Computed values

| formula | symmetry | system | theory | remark | result |
|---|---|---|---|---|---|
| AgBSe2 | P-1 | sheet, 2 layers | N12-SX | - | electron affinity 3.7 eV |
| Zr3TiMoC4 | Cm | - | r2SCAN | - | calculated density 6.531 g/cc; average nearest-neighbor distance ⟨d_NN⟩ 2.156 Å; lattice constant a 10.02 Å; lattice constant b 4.674 Å; cell length c 7.070 Å; angle between the a and c axes of the conventional cell 134.4 degrees |
| HgZn2S3 | - | (11-20) surface slab, ~8 Å thick, indexed on the ordered crystal's axes | r2SCAN | - | electron affinity 4.1 eV |
| Cd2HgTe3 | P-4m2 | neutral Te vacancy (site 2 of 3), 24-atom cell, from the pure elements | PBEsol | - | formation energy E_f 1.6 eV |
| BaSr2O3 | #71 | - | MACE-MPA-0+D3(BJ) (machine-learned potential) | - | B_0 84 GPa |
| LaC8(10-11) | #191 | film thickness 9.5 Å | LDA | - | D(E) averaged from about 0.2 eV below to about 0.2 eV above E_F 0.267 states/eV per atom |
| Hf3Co2Ga4 | #174 | - | SevenNet-0 (machine-learned potential) | doubtful: it relaxed to a cell whose proportions differ from the given one's by over 8% | B_0 121 GPa |
| V2WMo2(10-11) | #166 | film thickness 7.2 Å | r2SCAN | - | calculated electronic band gap 0.0 eV |